Calculated properties

Within DD-RSH-CAM, C₆N₄ (TCNE) [P2₁/c, #14] (+1.6% biaxial strain in the (010) plane, other dimensions held) is found to have a calculated Eg^dir of 4.680 eV.